Calculated properties

Y-doped polar orthorhombic ZrO₂ (Pca2₁) with Y on 12.5% of cation sites and charge-compensating vacancies on 3.12% of O sites, (001) thin film, +2% epitaxial strain, one Zr₂₈Y₄O₆₂ SQS supercell, lowest unconstrained path found for ferroelectric switching of 32 f.u.; GGA-PBEsol (remark: not checked against measurements; a more distorted form of the stress-free polar phase is lower); ferroelectric switching barrier: 17.6 meV per formula unit
GaN (wurtzite), Mg content 16.7% and Si content 16.7% of cation sites, (0001) layer under equibiaxial strain of 0%, one Ga₃₂Mg₈Si₈N₄₈ special quasi-random cell, domain-wall-free polarity inversion through the h-BN-like layered structure; r²SCAN (remark: not checked against measurements); ferroelectric switching barrier: 522.7 meV per formula unit; relative energy of the reversed state (initial state = 0, dopants not redistributed): 3.0 meV per formula unit; spontaneous polarisation along c, taken as half the switched charge: 133.9 μC/cm2
polar o-ZrO₂ with 6.25% of the cations replaced by Sn, -2% biaxially strained (111) film, disorder represented by a single Zr₃₀Sn₂O₆₄ SQS, concerted polarization flip along the tetragonal pathway; r2SCAN+rVV10 (remark: not checked against measurements); ferroelectric switching barrier: 34.5 meV per formula unit; relative energy of the reversed state (initial state = 0, dopants not redistributed): -3.2 meV per formula unit; spontaneous polarisation along c, taken as half the switched charge: 56.7 μC/cm2; spontaneous polarization P_s perpendicular to the film plane: 33.8 μC/cm2
polar orthorhombic (Pca21) ZrO2 with Sr on 3.12% of the cation sites and W on 3.12% of the cation sites, stress-free, one quasi-random Zr30SrWO64 cell, uniform polarization reversal with oxygen crossing the cation planes, through Pbcm; r²SCAN (remark: not checked against measurements); ferroelectric switching barrier: 138.5 meV per formula unit; relative energy of the reversed state (initial state = 0, dopants not redistributed): 0.9 meV per formula unit; spontaneous polarisation along c, taken as half the switched charge: 69.5 μC/cm2
GaN (wurtzite), Mg content 12.5% and Sn content 12.5% of cation sites, σ = 0, Ga₃₆Mg₆Sn₆N₄₈ SQS (one configuration), homogeneous P reversal, wurtzite → h-BN-like → inverted wurtzite; HSE06 on r2SCAN+rVV10 geometries (remark: not checked against measurements); ferroelectric switching barrier: 372.6 meV per formula unit
wurtzite Al₀.₆₇Sc₀.₃₃N doped with 16.7% Y on the cation sites, (0001) thin film, -2% epitaxial strain, one Al₂₄Sc₁₆Y₈N₄₈ SQS supercell, lowest unconstrained path found for ferroelectric switching of 48 f.u.; r²SCAN (remark: not checked against measurements); ferroelectric switching barrier: 53.0 meV per formula unit
wurtzite Al₀.₇₅Sc₀.₂₅N with oxygen substituted on 6.25% of anion sites and a compensating cation-vacancy concentration of 2.08% of cation sites, (0001) thin film, -1% epitaxial strain, one Al₃₅Sc₁₂N₄₅O₃ SQS supercell, lowest unconstrained path found for ferroelectric switching of 48 f.u.; r²SCAN (remark: not checked against measurements); ferroelectric switching barrier: 70.3 meV per formula unit
polar o-phase of Hf₀.₅Zr₀.₅O₂ (Pca2₁), (101) film, +1% biaxial strain, Hf₁₆Zr₁₆O₆₄ SQS cell, homogeneous polarization switching via Pbcm with O crossing the cation planes; GGA-PBEsol (remark: not checked against measurements); ferroelectric switching barrier: 170.3 meV per formula unit; spontaneous polarisation along c, taken as half the switched charge: 68.2 μC/cm2
polar orthorhombic (Pca21) ZrO2 with S on 3.12% of the anion sites, stress-free, Zr32O62S2 cell, uniform polarization reversal through the tetragonal structure; r²SCAN (remark: not checked against measurements; the tetragonal structure is distorted); ferroelectric switching barrier: 70.8 meV per formula unit; relative energy of the reversed state (initial state = 0, dopants not redistributed): 0.0 meV per formula unit; spontaneous polarisation along c, taken as half the switched charge: 58.2 μC/cm2
Al₀.₇₅Sc₀.₂₅N (wurtzite), Mg content 8.33% and Si content 8.33% of cation sites, σ = 0, Al₂₈Sc₁₂Si₄Mg₄N₄₈ SQS (one configuration), homogeneous P reversal, wurtzite → h-BN-like → inverted wurtzite; r²SCAN (remark: not checked against measurements); ferroelectric switching barrier: 137.8 meV per formula unit; relative energy of the reversed state (initial state = 0, dopants not redistributed): 13.6 meV per formula unit; spontaneous polarisation along c, taken as half the switched charge: 115.4 μC/cm2
wurtzite GaN with Mg on 16.7% of the cation sites and Ta on 8.33% of the cation sites, stress-free, one quasi-random Ga36Mg8Ta4N48 cell, uniform polarization reversal through the layered hexagonal structure; HSE06 on r2SCAN+rVV10 geometries (remark: not checked against measurements); ferroelectric switching barrier: 326.1 meV per formula unit
Hf-substituted wurtzite AlN (cation-site fraction 6.25%) with compensating cation vacancies (cation-site fraction 2.08%), (0001) layer under equibiaxial strain of +1%, one Al₄₄Hf₃N₄₈ special quasi-random cell, domain-wall-free polarity inversion through the h-BN-like layered structure; r²SCAN (remark: not checked against measurements); ferroelectric switching barrier: 292.8 meV per formula unit; relative energy of the reversed state (initial state = 0, dopants not redistributed): 2.1 meV per formula unit; spontaneous polarisation along c, taken as half the switched charge: 123.4 μC/cm2
AlN (wurtzite), Ca content 8.33% and Hf content 8.33% of cation sites, (0001) thin film, +1% epitaxial strain, one Al₄₀Ca₄Hf₄N₄₈ SQS supercell, lowest unconstrained path found for ferroelectric switching of 48 f.u.; r²SCAN (remark: not checked against measurements); ferroelectric switching barrier: 66.1 meV per formula unit
Sc-doped polar orthorhombic ZrO₂ (Pca2₁) with Sc on 12.5% of cation sites and charge-compensating vacancies on 3.12% of O sites, (001) film, +2% biaxial strain, Zr₂₈Sc₄O₆₂ SQS cell, homogeneous polarization switching via Pbcm with O crossing the cation planes; LDA (remark: not checked against measurements; the polar phase is strongly distorted); ferroelectric switching barrier: 161.9 meV per formula unit; relative energy of the reversed state (initial state = 0, dopants not redistributed): 12.5 meV per formula unit; spontaneous polarisation along c, taken as half the switched charge: 73.7 μC/cm2
polar orthorhombic (Pca21) ZrO2 with La on 6.25% of the cation sites and Ta on 6.25% of the cation sites, (001) film at 0% biaxial strain, one quasi-random Zr28La2Ta2O64 cell, uniform polarization reversal with oxygen crossing the cation planes, through Pbcm; GGA-PBEsol (remark: not checked against measurements); ferroelectric switching barrier: 128.0 meV per formula unit; relative energy of the reversed state (initial state = 0, dopants not redistributed): -0.7 meV per formula unit; spontaneous polarisation along c, taken as half the switched charge: 67.8 μC/cm2
Y-doped polar orthorhombic HfO₂ (Pca2₁) with Y on 6.25% of cation sites and charge-compensating vacancies on 1.56% of O sites, (111) epitaxial film, biaxial strain of -2%, alloy modelled by one Hf₃₀Y₂O₆₃ SQS, spatially uniform switching where the spacer layers turn polar and the polar layers turn into spacers; HSE06 on r2SCAN+rVV10 geometries (remark: not checked against measurements); ferroelectric switching barrier: 51.1 meV per formula unit
Gd-doped polar orthorhombic Hf₀.₇₅Zr₀.₂₅O₂ (Pca2₁) with Gd on 6.25% of cation sites and charge-compensating vacancies on 1.56% of O sites, 0 GPa, one Hf₂₃Zr₇Gd₂O₆₃ quasirandom supercell, spatially uniform +P to −P switching, cross-plane oxygen motion through Pbcm; GGA-PBEsol (remark: not checked against measurements); ferroelectric switching barrier: 152.5 meV per formula unit; relative energy of the reversed state (initial state = 0, dopants not redistributed): 2.7 meV per formula unit; spontaneous polarisation along c, taken as half the switched charge: 66.5 μC/cm2
Gd-doped polar orthorhombic HfO₂ (Pca2₁) with Gd on 6.25% of cation sites and charge-compensating vacancies on 1.56% of O sites, +3% biaxially strained (111) film, disorder represented by a single Hf₃₀Gd₂O₆₃ SQS, concerted polarization flip along the tetragonal pathway; LDA (remark: not checked against measurements; the tetragonal structure is no minimum here, so the path may pass by others); ferroelectric switching barrier: 34.3 meV per formula unit; relative energy of the reversed state (initial state = 0, dopants not redistributed): 14.8 meV per formula unit; spontaneous polarisation along c, taken as half the switched charge: 42.8 μC/cm2
wurtzite GaN doped with 16.7% Cr on the cation sites, σ = 0, Ga₄₀Cr₈N₄₈ SQS (one configuration), homogeneous P reversal, wurtzite → h-BN-like → inverted wurtzite; r2SCAN+rVV10 (remark: not checked against measurements); ferroelectric switching barrier: 335.7 meV per formula unit; relative energy of the reversed state (initial state = 0, dopants not redistributed): 3.7 meV per formula unit
polar o-ZrO₂ with 12.5% of the cations replaced by Ti, (001) epitaxial film, biaxial strain of +2%, alloy modelled by one Zr₂₈Ti₄O₆₄ SQS, spatially uniform switching where the spacer layers turn polar and the polar layers turn into spacers; r2SCAN+rVV10 (remark: not checked against measurements; the path passes a structure below both polar states); ferroelectric switching barrier: 0.8 meV per formula unit
GaN (wurtzite), Ca content 8.33% and Nb content 4.17% of cation sites, σ = 0, Ga₄₂Ca₄Nb₂N₄₈ SQS (one configuration), homogeneous P reversal, wurtzite → h-BN-like → inverted wurtzite; r²SCAN (remark: not checked against measurements); ferroelectric switching barrier: 381.0 meV per formula unit; relative energy of the reversed state (initial state = 0, dopants not redistributed): 4.6 meV per formula unit; spontaneous polarisation along c, taken as half the switched charge: 126.0 μC/cm2
polar orthorhombic (Pca21) Hf0.5Zr0.5O2 with Se on 1.56% of the anion sites, stress-free, one quasi-random Hf16Zr16O63Se cell, uniform polarization reversal with oxygen crossing the cation planes, through Pbcm; HSE06 on r2SCAN+rVV10 geometries (remark: not checked against measurements); ferroelectric switching barrier: 157.1 meV per formula unit
polar orthorhombic (Pca21) ZrO2 with uncompensated vacancies on 1.56% of the O sites, (111) film at -2% biaxial strain, Zr32O63 cell, lowest unconstrained path found for polarization reversal in 32 formula units; r2SCAN+rVV10 (remark: not checked against measurements; a path that begins at a vacancy wasn't tried); ferroelectric switching barrier: 25.0 meV per formula unit
AlN (wurtzite), Li content 12.5% and Si content 25% of cation sites, unstressed, one Al₃₀Si₁₂Li₆N₄₈ SQS, +P to −P along the lowest unconstrained path located, 48 f.u. switched; HSE06 on r2SCAN+rVV10 geometries (remark: not checked against measurements); ferroelectric switching barrier: 84.6 meV per formula unit
GaN (wurtzite), Ca content 25% and Ge content 25% of cation sites, σ = 0, Ga₂₄Ca₁₂Ge₁₂N₄₈ SQS (one configuration), homogeneous P reversal, wurtzite → h-BN-like → inverted wurtzite; r2SCAN+rVV10 (remark: not checked against measurements); ferroelectric switching barrier: 340.4 meV per formula unit; relative energy of the reversed state (initial state = 0, dopants not redistributed): 8.3 meV per formula unit; spontaneous polarisation along c, taken as half the switched charge: 118.5 μC/cm2
AlN (wurtzite), Mg content 16.7% and Ti content 16.7% of cation sites, (0001) thin film, +3% epitaxial strain, one Al₃₂Mg₈Ti₈N₄₈ SQS supercell, lowest unconstrained path found for ferroelectric switching of 48 f.u.; LDA (remark: not checked against measurements); ferroelectric switching barrier: 37.3 meV per formula unit
GaN (wurtzite), Be content 12.5% and Ti content 12.5% of cation sites, unstressed, one Ga₃₆Be₆Ti₆N₄₈ SQS, +P to −P along the lowest unconstrained path located, 48 f.u. switched; GGA-PBEsol (remark: not checked against measurements); ferroelectric switching barrier: 86.4 meV per formula unit
polar orthorhombic (Pca21) ZrO2 with Be on 3.12% of the cation sites and compensating vacancies on 1.56% of the O sites, (001) film at -2% biaxial strain, one quasi-random Zr31BeO63 cell, lowest unconstrained path found for polarization reversal in 32 formula units; r2SCAN+rVV10 (remark: not checked against measurements); ferroelectric switching barrier: 19.0 meV per formula unit
AlN (wurtzite), Li content 4.17% and Si content 8.33% of cation sites, σ = 0, Al₄₂Si₄Li₂N₄₈ SQS (one configuration), homogeneous P reversal, wurtzite → h-BN-like → inverted wurtzite; LDA (remark: not checked against measurements); ferroelectric switching barrier: 194.5 meV per formula unit; relative energy of the reversed state (initial state = 0, dopants not redistributed): -3.0 meV per formula unit; spontaneous polarisation along c, taken as half the switched charge: 136.9 μC/cm2
polar orthorhombic (Pca21) HfO2 with Ce on 6.25% of the cation sites, (001) film at +1% biaxial strain, one quasi-random Hf30Ce2O64 cell, uniform polarization reversal with oxygen crossing the cation planes, through Pbcm; r2SCAN+rVV10 (remark: not checked against measurements); ferroelectric switching barrier: 167.7 meV per formula unit; relative energy of the reversed state (initial state = 0, dopants not redistributed): -0.1 meV per formula unit; spontaneous polarisation along c, taken as half the switched charge: 70.3 μC/cm2
wurtzite ZnS doped with 16.7% Mg on the cation sites, σ = 0, Zn₄₀Mg₈S₄₈ SQS (one configuration), homogeneous P reversal, wurtzite → h-BN-like → inverted wurtzite; HSE06 on r2SCAN+rVV10 geometries (remark: not checked against measurements); ferroelectric switching barrier: 291.9 meV per formula unit
AlN (wurtzite), Zn content 25% and Mo content 8.33% of cation sites, unstressed, one Al₃₂Zn₁₂Mo₄N₄₈ SQS, +P to −P along the lowest unconstrained path located, 48 f.u. switched; GGA-PBEsol (remark: not checked against measurements; an electronic state is unsure; a structure has almost no gap, so the k-mesh may be too coarse); ferroelectric switching barrier: 84.5 meV per formula unit